Simulation summary

Within GGA-PBEsol, KInMoWO8 in P3m1 is found to have a mean electron mass of 2.70 m_e.
Within LDA, In₂AlGaN₃As in Cm, No. 8 is found to have a density of states within about 0.4 eV of the Fermi level of 0.137 states/eV per atom.
Within GGA-PBEsol, SbB4P3As2 in R3m (at 6 GPa) is found to have a density of states within about 0.2 eV of the Fermi level of 0.134 states/eV per atom.
ordered Cd₀.₂₅Hg₀.₂₅Zn₀.₅S in P4̄2m, No. 111 ([110]–[001] shear strain: +3.6%) was studied in PET-OMAD-S (machine-learned potential), where its energy relative to the unstrained cell equals 3.035 meV/atom and its shear stress equals 1.223 GPa.
Ca₂Pt₅AuAl₄ in Cmmm, No. 65 was studied in GGA-PBEsol, where its lattice constant a equals 5.557 Å, its lattice constant b equals 9.682 Å, its lattice constant c equals 7.882 Å, its density equals 10.65 g/cm³, its mean distance to the nearest neighbour equals 2.639 Å and its shortest distance from Au to its first shell of neighbours equals 2.593 Å.
Cs₂AgAuTe₂ in P6̄m2, No. 187 (+0.5% uniaxial strain parallel to [0001]) was studied in GGA-PBEsol, where its energy relative to the unstrained cell equals 0.087 meV/atom and its uniaxial stress, positive in tension equals 0.155 GPa.
Within MS0, CaPtSiGe₂ in I4mm, No. 107 (remark: doubtful: it includes the strain energy of another functional's geometry) is found to have an energy of formation of -0.59 eV/atom.
Sc₂MnRu₂Sn in C2/m, No. 12 was studied in r²SCAN+rVV10, where its net moment equals 0.50 μB/atom.